* Cd8 Cu3 Ir1 (space group #221), same cell size and shape as Cu₃IrIn₈: DFT (LDA) electronic density of states near the Fermi level (within about 0.4 eV) 0.409 states/eV per atom